Simulation summary

According to transition-state theory on HSE06//r2SCAN+rVV10 with r2SCAN+rVV10's prefactor, a single Cu adatom on monolayer h-BN under 3% of biaxial tension (remark: the same calculation in r2SCAN+rVV10 missed its lab check on barriers; only a scale, as the barrier is under 3 kT) has a rate per path of hopping in the easiest direction (100 °C) of 1.4e+11 s⁻¹, a rate per path of hopping in the easiest direction (250 °C) of 2.7e+11 s⁻¹ and a rate per path of hopping in the easiest direction (400 °C) of 4e+11 s⁻¹. According to PBEsol, Cl on S's site next to interstitial H in 2H-WS2 (P63/mmc) (2H polytype, at the measured lattice, charge -1, Cs symmetry, local vibrational mode: the 2nd highest of 5) has a harmonic wavenumber of 1289 cm-1. At the r2SCAN + one-dimensional multiphonon theory with HSE06 coupling level, Se on O's site in monoclinic ZrO2 (P21/c) (on the O site with 3 Zr neighbours at a mean 2.09 Å, net spin 1 μB at charge +1 and 0 μB at charge 0) (remark: it has rearranged away from the named sites; one charge is never the lowest (negative U); the host also self-traps holes; such values missed their lab check badly, and real capture can be far faster) shows a direct multiphonon capture cross-section at 300 K (hole capture at charge 0) of 3.4e-17 cm². At the r2SCAN level, an O atom (bonded to 2 In and 2 Zn; 3.13 Å from the defect) at interstitial H (charge -1; as H on metal; nearest metals Zn at 1.6 Å, Zn at 1.7 Å, In at 2.8 Å, Zn at 2.8 Å and Zn at 3.3 Å) in amorphous In-Zn oxide (In:Zn = 1:2) (remark: not checked against measurements; a learned potential made the glass; usually not the lowest form at this charge; without the cell's charged background, about 0.2 eV higher per unit of positive charge; with the core hole its sign may differ) shows an initial-state O 1s binding-energy shift (relative to its element's mean in the defect-free film) of 0.33 eV and an initial-state O 1s binding-energy shift (relative to the same atom without the defect) of -0.06 eV. At the PBEsol ΔSCF on r2SCAN+rVV10 geometries level, a C atom (bonded to 3 H and C; C-C 1.54 Å; one of 3 alike) of intact adsorbed W(NtBu)2(NMe2)2 on pristine (0001) facet of β-phase Si$_3$N$_4$ (surface coverage 0.67 nm⁻²) (remark: its lab check passed, but had no case like this; the surface is metastable, as it has a lower form; partly dissociated, with a bond stretched by over 18%) shows a core-level C 1s binding energy (from the vacuum level of the adsorbate-free surface, calibrated to one measured line) of 290.99 eV. At the HSE06 level, aluminum-site manganese (Mn$_{Al}$) in α-Al$_2$O$_3$ (R$\bar{3}$c, No. 167) (charge -1, spin 5/2, about C3 symmetry, nucleus: Al with 6 O at 1.80 to 2.00 Å, 3.16 Å from the atom with the most spin, mean of 3 alike) (remark: the isotropic part lacks core polarization) shows a principal ²⁷Al hyperfine value (smallest in size) of 0.55 MHz, a principal ²⁷Al hyperfine value (middle in size) of 0.71 MHz and a principal ²⁷Al hyperfine value (largest in size) of 2.52 MHz. At the r2SCAN level, an In atom (bonded to 5 O; to 6 O without the defect; 2.45 Å from the defect) at an O vacancy (charge +2; the missing O was bonded to 4 In; nearest metals In at 2.2 Å, In at 2.4 Å, In at 2.5 Å, In at 2.8 Å and Zn at 3.3 Å) in amorphous In-Ga-Zn-O (In:Ga:Zn = 3:1:1) (remark: not checked against measurements; a learned potential made the glass; includes a lasting rearrangement of the glass; without the cell's charged background, about 0.2 eV higher per unit of positive charge; with the core hole its sign may differ) shows an initial-state In 1s binding-energy shift (relative to its element's mean in the defect-free film) of -0.05 eV and an initial-state In 1s binding-energy shift (relative to the same atom without the defect) of 0.04 eV. At the TASK on r2SCAN geometries level, ZnTe (F-43m) with Cu on 3.12% of the Zn sites (5.6×10²⁰ cm⁻³) (periodic array of neutral dopants, at the undoped r2SCAN+rVV10 lattice, no spin-orbit coupling) (remark: not checked against measurements) shows a mean energy of the minority-spin Cu d level in the valence band (above the valence band edge) of -0.31 eV, a bottom of the minority-spin Cu d level in the valence band (above the valence band edge) of -0.63 eV, a top of the minority-spin Cu d level in the valence band (above the valence band edge) of -0.170 eV, a filling of the minority-spin Cu d level in the valence band of 97 % and a share on Cu of the minority-spin Cu d level in the valence band of 36 %. According to rev-vdW-DF2, SiHCl$_2$ adsorbed on Si-terminated tetragonal MoSi$_2$(112) precovered with 1.8 C$_6$H$_6$ per nm² (periodic surface cell of 1.65 square nanometres) has a shortest bond from adsorbate Si to surface Mo of 2.46 Å, a shortest bond from adsorbate Si to surface Si of 2.64 Å, a shortest bond from adsorbate H to surface Si of 1.77 Å, a longest Cl-Si bond length within the adsorbate of 2.12 Å and a Si-H bond length within the adsorbate of 1.67 Å. At the rev-vdW-DF2 level, Al(CH3CH(CH2)CH3) adsorbed on Al-terminated Ni2Al3(10-11) shows a work function change on adsorption (one adsorbate per 1.21 nm²) of 0.03 eV and a highest harmonic wavenumber of the adsorbate of 2999 cm-1. At the r2SCAN level, cleavage through a sheet of Se on Si sites in the (111) plane of CoSi2 (Fm-3m) (fluorite-type structure, 2.05 Se per nm² or 1 per 4 primitive cells of the plane, neutral cell, cut between atomic planes 1.53 Å apart, with Si outermost on both sides, with Se on the relaxed surface after cleaving) shows a Bader charge of Se of -0.37 e, a shortest Se-Co distance of 2.338 Å and a height of Se above the outermost host atom of 0.39 Å. According to r2SCAN+rVV10, C$_2$H$_4$ adsorbed on Cl-terminated Si(111), with one Cl on each top Si atom (molecularly adsorbed at 0.87 per nm²) has a deformation energy of the surface of 0.00 eV, a deformation energy of the adsorbate of 0.00 eV, an interaction energy of the deformed adsorbate and surface of -0.16 eV, a nonlocal dispersion term of the adsorption energy of -0.10 eV, a zero-point energy change on adsorption of 0.02 eV and a highest harmonic wavenumber of the adsorbate of 3222 cm-1. According to RPBE//rev-vdW-DF2, the reaction CH3CH2OH* → CH3CHOH* + H* on Ir(111) precovered with 1.9 hfac per nm² (1.61 nm² cell, hfac: hexafluoroacetylacetonate) (remark: the barrier may be too high, as the path starts above the reactants' lowest state) has a reverse activation barrier from the separately adsorbed products of 0.41 eV. At the PBE0-D3(BJ)/SMD//B3LYP-D4 level, the reaction of the HF$_2$⁻ anion with Sc(OH)$_2$(H$_2$O)–NHSc(OH)$_2$(H$_2$O) (model compound for ScN) that cleaves the Sc–N linkage in water (with 3 extra explicit water molecules and 1 M etchant, route where the new group first attaches to the metal) (remark: this method missed its lab check; includes the metal's uptake of water; the metal may hold too few waters; forms with a further bridge, which can be much lower, were left out) shows a Gibbs energy of the product complex relative to the separated reactants (25 °C) of -169.9 kJ/mol. At the RPBE//rev-vdW-DF2 level, the NiCl$_2$* + Al* -> AlCl* + NiCl* step on the Al-terminated NiAl(100) slab (remark: the saddle is only one stage's, and another may be higher; DFT didn't follow the whole path) shows an activation barrier from the separately adsorbed reactants of 0.73 eV. According to r2SCAN, an In atom (bonded to 5 O; 1.95 Å from the defect) at an O vacancy (charge +2; the missing O was bonded to 3 In; nearest metals In at 1.9 Å, In at 2.2 Å, In at 2.5 Å, In at 3.0 Å and In at 3.2 Å) in amorphous In-Zn mixed oxide with a molar In-to-Zn ratio of 2:1 (remark: such values missed their lab check, which had only other elements; a learned potential made the glass) has a quadrupole coupling C_Q of ¹¹⁵In of 212 MHz and a field-gradient asymmetry η of 0.20. According to r2SCAN molecular dynamics, the recoil ejection of HfCl3 from the surface of initially clean a-HfO$_2$ carrying 5.0 HCl per square nanometre (outward-normal kick to the whole HfCl$_3$ group incl. shared ligands, 3 Hf-O and 2 Cl-Hf bonds to the surface, Hf 2.27 Å below the highest atom, 1.19 nm² cell, 0 K, one trajectory, 11.77 eV recoil, departing fragment = kicked atoms plus ligands that stayed on them, minus any that broke away) (remark: may be off, as the trajectory didn't conserve energy well; a learned potential made the glass) has a magnetic moment within the departing fragment's atomic spheres (at 19.3 fs) of 0.00 μB, a magnetic moment within the departing fragment's atomic spheres (at 40.3 fs) of 0.00 μB, a magnetic moment within the departing fragment's atomic spheres (at 66.97 fs) of 0.00 μB, a magnetic moment within the departing fragment's atomic spheres (at 98.47 fs) of 0.00 μB, a magnetic moment within the departing fragment's atomic spheres (at 137.47 fs) of 0.00 μB and a magnetic moment within the departing fragment's atomic spheres (at 183.97 fs) of 0.00 μB. According to r2SCAN, Co substitution for Ti at the (131) TB of C54 TiSi$_2$ (one solute atom per 0.73 nm², substituted for Ti lying 1.3 Å from the boundary plane, a and c taken as the shortest and longest axes) (remark: not checked against measurements) has a segregation energy from a substitutional site in bulk TiSi2 (negative if bound) of -0.09 eV. At the r2SCAN level, a Ga atom (bonded to 4 O; to 5 O without the defect; 2.44 Å from the defect) at an O vacancy (charge +2; the missing O was bonded to 2 Ga and 1 Zn; nearest metals Zn at 2.2 Å, Ga at 2.4 Å, Ga at 2.9 Å, Zn at 3.3 Å and Ga at 3.3 Å) in amorphous Ga-Zn mixed oxide with a molar Ga-to-Zn ratio of 5:1 (remark: not checked against measurements; a learned potential made the glass; includes a lasting rearrangement of the glass; without the cell's charged background, about 0.2 eV higher per unit of positive charge; with the core hole its sign may differ) shows an initial-state Ga 1s binding-energy shift (relative to its element's mean in the defect-free film) of 0.00 eV and an initial-state Ga 1s binding-energy shift (relative to the same atom without the defect) of -0.01 eV. At the DD-RSH-CAM level, Na on Ga's site in Ga7AlAs8 (F-43m) (an ordered alloy, on the 24g site with 4 As neighbours at a mean 2.46 Å) (remark: a lower state may be missing; spin-orbit coupling matters here, and is left out; may be too deep) shows a transition level above valence band (0/-1) of 0.37 eV and a transition level below conduction band (0/-1) of 1.34 eV. At the PBEsol at r2SCAN's lattice level, Si on Al's site next to Zr on Al's site in wurtzite AlN (P63mc) (charge +1, C1 symmetry, atom: the defect's Si, with 4 N as neighbours) shows a single-atom (Einstein) wavenumber (stiffest axis, with all other atoms held) of 570 cm-1. According to harmonic transition-state theory on optB88-vdW//rev-vdW-DF2, the reaction chd* → cyclo[CH2CHCHCHCHCH]* + H* on Mo(110) precovered with 2.3 acac per nm² (1.75 nm² cell, acac: acetylacetonate, chd: 1,3-cyclohexadiene) (remark: the same calculation in rev-vdW-DF2 missed its lab check on clean surfaces' barriers; the layer has a lower arrangement that the search missed; any barrier to entering the layer is left out; may be too fast, as any rise to the separated fragments isn't counted) has a log10 of the reaction probability per collision from the gas (300 °C, if the layer doesn't block it) of 0.0. According to ωB97M-V/SMD//B3LYP-D4, the second transition state in the aqueous oxidation of the Si-H bond of Si(GeH3)3-H (a cluster model of SiGe) by H2O2 with F⁻ (3 further explicit waters, etchant at 1 mol/L, its parts already together, multistep oxidation; at this point: H-O forms, Si-H breaks, O-O breaks and H transfer) has a Si-H Wiberg bond order (bond to the leaving group) of 0.59, an intrinsic atomic orbital charge on the central Si of 0.51 e and an intrinsic atomic orbital charge on the leaving H of -0.21 e. According to PBEsol on rescaled r2SCAN geometries, a free-standing 0.58 nm diameter [10-10] nanowire of NbSi2 (P6222) (15 atoms per repeat, as Nb5Si10) (remark: partly reconstructed from the ideal cut) has a density of states at the Fermi level of 0.517 states/(eV atom).